First-principles data

Within MACE-MPA-0+D3(BJ) (machine-learned potential), an O atom occupying a N lattice site (O_N) (site 1 of 8) in ordered Si0.5Ge2.5N4 [Pm, No. 6] (1/16 substitution) is found to have a substitution energy of -2.00 eV. Within PET-MAD-S 1.6 (machine-learned potential), P substituting for As (site 2 of 4) in Sr3Ge2As4 [P21/c] (1 in 16) is found to have a substitution energy of 0.02 eV. Rb substituting for K in α-KHF2 [I4/mcm] (1 in 8) was studied in LDA, where its substitution energy equals 0.14 eV. Within PBE, a Ge atom occupying an Al lattice site (Ge_Al) (site 2 of 2) in InGa4Al2Sb7 [P1, No. 1] (1/4 substitution) (remark: doubtful) is found to have a substitution energy of 0.83 eV. Within MACE-MPA-0+D3(BJ) (machine-learned potential), a Re atom occupying a Mo lattice site (Re_Mo) (site 3 of 4) in ordered MoS1.75Se0.25 [Pm, No. 6] (1/8 substitution) is found to have a substitution energy of 1.25 eV. Within PBEsol+D3(BJ), a Sb atom occupying an As lattice site (Sb_As) (site 3 of 8) in As4P [Cm, No. 8] (1/24 substitution) (remark: doubtful: it includes the strain energy of another functional's geometry) is found to have a substitution energy of 0.25 eV. A Cu atom occupying a Hg lattice site (Cu_Hg) (site 1 of 3) in Cd3Hg3STe5 [Cm, No. 8] (1/9 substitution) was studied in r2SCAN (remark: doubtful: it includes the strain energy of another functional's geometry), where its substitution energy equals 0.52 eV. Within LDA, a Br atom occupying a Se lattice site (Br_Se) in CdI2-type SnSe2 (1/18 substitution) (remark: doubtful: it includes the strain energy of another functional's geometry) is found to have a substitution energy of -0.98 eV. Within vdW-DF, Ga substituting for Ge in Mg2TiGeO6 [R3] (1 in 4) (remark: doubtful: it includes the strain energy of another functional's geometry) is found to have a substitution energy of 1.07 eV. A Cd atom occupying a Ga lattice site (Cd_Ga) in CuAu-type In0.5Ga0.5As (1/8 substitution) was studied in PBEsol (remark: doubtful), where its substitution energy equals 0.81 eV. Within PBEsol, a Zn atom occupying an Al lattice site (Zn_Al) in ordered AlP0.5Sb0.5 [P-4m2, No. 115] (1/16 substitution) is found to have a substitution energy of 0.74 eV. A C atom occupying a N lattice site (C_N) in WC-type NbN (1/18 substitution) was studied in PBE (remark: doubtful: it includes the strain energy of another functional's geometry), where its substitution energy equals 1.70 eV. Within MACE-MPA-0 (machine-learned potential), Fe substituting for Ni (site 5 of 5) in Pt3Ni5Si8 [Pm] (1 in 10) is found to have a substitution energy of -0.01 eV. Within PBEsol, Ga substituting for Si (site 5 of 6) in MoSi3C4 [Cm] (1 in 12) (remark: doubtful: it includes the strain energy of another functional's geometry) is found to have a substitution energy of 1.36 eV. An In atom occupying a Cd lattice site (In_Cd) in ordered Mg0.5Cd0.5S [R-3m, No. 166] (1/7 substitution) was studied in r2SCAN, where its substitution energy equals 0.77 eV. Within PBEsol, Hf substituting for Nb in Zr3NbC4 [R-3m] (1 in 4) is found to have a substitution energy of -0.81 eV. A Se atom occupying a N lattice site (Se_N) (site 6 of 6) in In2GaAl3N6 [P3m1, No. 156] (1/18 substitution) was studied in r²SCAN+D3(BJ)-ATM (remark: doubtful: it includes the strain energy of another functional's geometry), where its substitution energy equals 2.42 eV. A Ge atom occupying an In lattice site (Ge_In) in corundum-type In2O3 [R-3c, No. 167] (1/12 substitution) was studied in RPBE (remark: doubtful: it includes the strain energy of another functional's geometry), where its substitution energy equals 0.95 eV. Within PBE, a Ca atom occupying an Y lattice site (Ca_Y) in YCoGa5 [P4/mmm, No. 123] (1/4 substitution) is found to have a substitution energy of 0.96 eV. A P atom occupying a N lattice site (P_N) (next to 4 Ga) in ordered In0.2Ga0.8N [I-4, No. 82] (1/15 substitution) was studied in SevenNet-l3i5+D3(BJ) (machine-learned potential), where its substitution energy equals 1.92 eV. Within PET-OMat-S (machine-learned potential), Ga substituting for Al (3-fold site) in Al2NP [P3m1] (under -0.5% of biaxial strain in the (0001) plane (on the ordered crystal's own axes), 1 in 18) is found to have a substitution energy of 1.22 eV. Within LDA, Zn substituting for Ga in In2GaAs2Sb [P3m1] (1 in 4) is found to have a substitution energy of 0.21 eV. Within PBE, Au substituting for Ni in RuCoNi2Si8 [P4/mmm] (1 in 4) is found to have a substitution energy of 1.66 eV. Within MACE-MPA-0 (machine-learned potential), a P atom occupying a Ge lattice site (P_Ge) in Si4C3Ge [Amm2, No. 38] (1/4 substitution) is found to have a substitution energy of -1.35 eV.